DFT results

Q: What does r2SCAN molecular dynamics give for one impact of a neutral 25 eV He atom on pristine tungsten (100) surface (incident at 90° to the surface plane, undeflected path 1.08 and 1.44 Å from W atoms at the top and 1.5 Å below it, respectively, target temperature 0 K, depth increasing inward from the highest host atom) (remark: one trajectory, not a mean)?
A: The potential energy change at 39.8 fs is 1.19 eV and the potential energy change at 81.1 fs is 3.24 eV.

Task: estimate the r2SCAN molecular dynamics result for one impact of a neutral 14.3 eV Xe atom on bare Pt(111) (incident at 45° from the normal, on a line that passes 0.88 Å from Pt at the top and 1.29 Å from Pt at the top, slab at 0 K, depths below the host's highest atom, negative above it) (remark: one trajectory, not a mean).
Answer: potential energy change at 88.2 fs 6.90 eV, potential energy change at 96.3 fs 4.45 eV, potential energy change at 142.2 fs 3.72 eV, potential energy change at 185.2 fs 4.57 eV, potential energy change at 206.6 fs 4.75 eV and potential energy change at 249.8 fs 4.49 eV

Q: What does r2SCAN molecular dynamics give for one impact of a neutral 25 eV Ar atom on monolayer of MoS2 (incident along the normal, on a line that passes 1.44 Å from S at the top and 1.89 Å from S at the top, slab at 0 K, depths below the host's highest atom, negative above it) (remark: one trajectory, not a mean)?
A: The potential energy change at 77.1 fs is 19.42 eV, the potential energy change at 155 fs is 15.45 eV, the potential energy change at 187.5 fs is 11.96 eV, the potential energy change at 199.2 fs is 9.42 eV, the potential energy change at 221.5 fs is 9.64 eV and the potential energy change at 261.7 fs is 9.40 eV.

Q: What does r2SCAN molecular dynamics give for the recoil ejection of Al from the surface of bare α-Al2O3(0001) (Al atom 1.01 Å below the topmost atom, with 6 Al-O bonds to the surface, 25.2 eV recoil along the outward surface normal, 1.37 nm² cell, 0 K, single trajectory)?
A: The potential energy change at 4.08 fs is 2.23 eV, the potential energy change at 8.41 fs is 4.06 eV, the potential energy change at 12.19 fs is 4.90 eV, the potential energy change at 17 fs is 7.13 eV, the potential energy change at 21.4 fs is 9.53 eV and the potential energy change at 27.4 fs is 12.24 eV.

Task: estimate the r2SCAN molecular dynamics result for the recoil ejection of SiH from the surface of Si(100)-(2×1), with one NH2 and one H on each dimer, and every NH2 on the same side of the row (kick along the outward normal to the group SiH as a whole, which has 3 Si-Si bonds to the surface and whose Si lies 2.28 Å below the highest atom, 1.18 nm² cell at 0 K, one trajectory after a recoil of 9.659 eV).
Answer: potential energy change at 80.19 fs 7.64 eV, potential energy change at 102.65 fs 7.70 eV and potential energy change at 131.22 fs 7.69 eV

Task: estimate the r2SCAN molecular dynamics result for the recoil ejection of NH from the surface of β-Si3N4(0001) with 6.0 F and 6.0 NH per nm² (kick 50° from the outward normal at a random open azimuth to the group NH as a whole, which has 2 N-Si bonds to the surface and whose N lies 1.32 Å below the highest atom, 1.50 nm² cell at 0 K, one trajectory after a recoil of 11.63 eV).
Answer: potential energy change at 106.51 fs 8.65 eV

Q: What does r2SCAN molecular dynamics give for one impact of a neutral 35 eV Ar atom on amorphous SiO2 with 1.4 free OH per nm² (incident along the normal, aimed at a point 0.1 Å from the highest Si atom, on a line that passes 1.28 Å from O at the top and 1.96 Å from H 0.1 Å above the top, slab at 0 K, depths below the host's highest atom, negative above it) (remark: one trajectory, not a mean; a learned potential made the glass)?
A: The potential energy change at 1 fs is -0.02 eV, the potential energy change at 6 fs is 0.13 eV, the potential energy change at 11 fs is 1.40 eV, the potential energy change at 16.3 fs is 6.27 eV, the potential energy change at 22.5 fs is 14.26 eV and the potential energy change at 24 fs is 16.41 eV.

Q: What does r2SCAN molecular dynamics give for one impact of a neutral 5 eV O atom on clean (-111) surface of monoclinic HfO2 (0° off-normal, 0 K slab, initial line of flight 0.80 Å from O (z = 1.2 Å) and 1.59 Å from Hf (z = 1.2 Å), depth z positive into the slab from the outermost host atom) (remark: the total energy wasn't well conserved; one trajectory, not a mean)?
A: The potential energy change at 46.1 fs is 1.24 eV, the potential energy change at 70.5 fs is 1.69 eV, the potential energy change at 94.2 fs is 2.24 eV, the potential energy change at 133 fs is 1.53 eV, the potential energy change at 201.3 fs is 1.68 eV and the potential energy change at 237 fs is 0.36 eV.

Task: estimate the r2SCAN molecular dynamics result for the recoil ejection of F from the surface of initially bare TiN(100), then modified (added F: 2.8 per nm²) (kick along the outward normal to the F atom, which has 1 F-Ti bond to the surface and is outermost, 0.71 nm² cell at 0 K, one trajectory after a recoil of 6.479 eV) (remark: the fragment may still share charge with the slab where its flight was stopped).
Answer: potential energy change at 6.9 fs 1.31 eV, potential energy change at 14.91 fs 2.76 eV, potential energy change at 22.7 fs 3.63 eV, potential energy change at 33.47 fs 4.28 eV and potential energy change at 45.47 fs 4.47 eV

Task: estimate the r2SCAN molecular dynamics result for the recoil ejection of Cl from the surface of (2×1)-reconstructed Si0.5Ge0.5(100) surface with one H bonded to each dimer atom and 4.9 HCl per nm² added afterward (4.294 eV primary knock-on atom Cl in the topmost position, 1 Cl–Si bond to the slab, directed along the normal toward vacuum, 1.22 nm² cell, 0 K, one simulation).
Answer: potential energy change at 10.64 fs 0.54 eV, potential energy change at 23.37 fs 1.37 eV, potential energy change at 38.77 fs 2.01 eV, potential energy change at 80.57 fs 2.70 eV and potential energy change at 131.17 fs 3.13 eV

Task: estimate the r2SCAN molecular dynamics result for one impact of a neutral 25 eV H atom on pristine copper (111) surface (normally incident, aimed 0.71 Å from one top-layer Cu atom and 1.90 Å from another, substrate temperature 0 K, depths relative to the highest substrate atom, negative above it) (remark: the total energy wasn't well conserved; one trajectory, not a mean; leaves out the loss to the electrons, which may be larger).
Answer: potential energy change at 26.6 fs -0.41 eV and potential energy change at 67.2 fs 0.80 eV

Task: estimate the r2SCAN molecular dynamics result for one impact of a neutral 48 eV Ar atom on graphite(0001) slab (normally incident, aimed 0.70 Å from one top-layer C atom and 0.72 Å from another, substrate temperature 0 K, depths relative to the highest substrate atom, negative above it) (remark: one trajectory, not a mean).
Answer: potential energy change at 0.9 fs -0.02 eV, potential energy change at 5.1 fs 0.31 eV, potential energy change at 9.4 fs 3.03 eV, potential energy change at 14.1 fs 13.17 eV, potential energy change at 17.3 fs 21.10 eV and potential energy change at 21.5 fs 23.38 eV